When PtInF6 [C2/m, #12] is calculated with vdW-DF3-opt1 (remark: doubtful: it includes the strain energy of another functional's geometry), the formation energy per atom is -1.78 eV/atom.
When ordered Sr0.5Ca0.5ScPO [Pm, #6] is calculated with WC, the formation energy per atom is -2.22 eV/atom.
We ran hybrid DFT (HSE06) on Co2Zn2Ge [P-3m1] and found that its formation energy per atom is 0.21 eV/atom.
We ran hybrid DFT (HSE06) on In2Te3 [R-3c, #167] (remark: doubtful: it includes the strain energy of another functional's geometry) and found that its formation energy per atom is -0.31 eV/atom. In experiments on In2Te3 (F-43m), the formation enthalpy is -47 kcal/mol (298 K).
We ran PET-OMat-S (machine-learned potential) on KLiTe [Pnma, #62] and found that its formation energy per atom is -1.06 eV/atom.
When CaCd2Sb2 [P-3m1, #164] is calculated with DFT (LDA), the formation energy per atom is -0.47 eV/atom.
When TiAg2Au [I4/mmm, #139] is calculated with DFT (r2SCAN) (remark: doubtful: it relaxed to a cell whose proportions differ from the given one's by over 8%), the formation energy per atom is -0.06 eV/atom.
When CsRbS [F-43m, #216] is calculated with DFT-PBEsol, the formation energy per atom is -1.04 eV/atom.
When Ge3P4 [P-43m, #215] is calculated with DFT-PBEsol, the formation energy per atom is 0.02 eV/atom.
When K6Hg3O [C2/m, #12] is calculated with DFT (LDA), the formation energy per atom is -0.50 eV/atom.
We ran DFT-PBEsol on β-Ta2H [C222] and found that its formation energy per atom is -0.20 eV/atom. As measured, Ta2H (phase not stated) has a formation enthalpy of -32.6 kJ/mol (single crystal, 298 K).
When Hg3SSeTe [Cm, #8] is calculated with hybrid DFT (HSE06), the formation energy per atom is -0.27 eV/atom.
When Li4SrAs2 [R-3m, #166] is calculated with hybrid DFT (HSE06) (remark: doubtful: it includes the strain energy of another functional's geometry), the formation energy per atom is -0.97 eV/atom.
We ran MS-PBEl on LaPt [P63/mmc] and found that its formation energy per atom is -1.12 eV/atom. As measured, LaPt (Cmcm) has a formation enthalpy of -199 kJ/mol (298 K, high temperature calorimetry).
We ran r²SCAN+rVV10+SOC on BaMgAu2 [R-3m, #166] and found that its formation energy per atom is -0.67 eV/atom.
When LiZrPtIn [F-43m, #216] is calculated with DFT-PBEsol, the formation energy per atom is -0.79 eV/atom.
We ran r²SCAN+SOC on Ba2SrIn [P4/mmm, #123] and found that its formation energy per atom is -0.30 eV/atom.
We ran DFT (LDA) on KVBr4Cl2 [I-4m2, #119] and found that its formation energy per atom is -1.36 eV/atom.
When Ga7P3As3Sb [R3m, #160] is calculated with DFT (LDA) (remark: doubtful: it includes the strain energy of another functional's geometry), the formation energy per atom is -0.29 eV/atom.
We ran DFT-PBEsol on RhPS [P213, #198] and found that its formation energy per atom is -0.84 eV/atom.
We ran rVV10 on SbSe2S3F [P1, #1] and found that its formation energy per atom is -0.46 eV/atom.
When Cu2CdPbS2Se2 [Fmm2, #42] is calculated with SevenNet-l3i5 (machine-learned potential), the formation energy per atom is -0.31 eV/atom.
When famatinite Cu3SbS4 [I-42m] is calculated with DFT (r2SCAN), the formation energy per atom is -0.33 eV/atom. Experimentally, it has a formation enthalpy of -200 kJ/mol (298 K, EMF).
When TaMoW3 [I4mm, #107] is calculated with rev-vdW-DF2 (remark: doubtful: it includes the strain energy of another functional's geometry), the formation energy per atom is -0.08 eV/atom.
We ran PET-OMAD-S (machine-learned potential) on Nb3Cu [Cmmm, #65] and found that its formation energy per atom is 0.05 eV/atom.
We ran DFT (r2SCAN) on ordered Sn0.75Si0.25O2 [P3, #143] and found that its formation energy per atom is -1.78 eV/atom.
When Mg2Ag6B [Fm-3m, #225] is calculated with BEEF-vdW, the formation energy per atom is 0.14 eV/atom.
We ran RPA@r²SCAN on Au2NiGa [P4/mmm] (remark: doubtful: it includes the strain energy of another functional's geometry) and found that its formation energy per atom is -0.09 eV/atom.
When ordered Ba0.25Ca0.75S [Cmmm, #65] is calculated with DFT-PBEsol, the formation energy per atom is -2.15 eV/atom.
We ran DFT (r2SCAN) on Cu2In3 [P-3m1, #164] and found that its formation energy per atom is 0.02 eV/atom.
When Hf2Zr2VMoNi2 [I4mm, #107] is calculated with BEEF-vdW (remark: doubtful), the formation energy per atom is -0.20 eV/atom.
When Zn5In2S8 [I-4m2, #119] is calculated with DFT (r2SCAN), the formation energy per atom is -0.90 eV/atom.